First-principles data

YLuAl2O6 in P-3m1, trigonal was studied in HSE06@PBE, where its calculated Eg (direct) equals 5.609 eV.
Within r2SCAN+rVV10, ThTi2O6 in C2/c, monoclinic (+0.5% [010] uniaxial strain) (remark: doubtful) is found to have a reciprocal of the direction-averaged inverse hole effective mass of 2.334 m_e.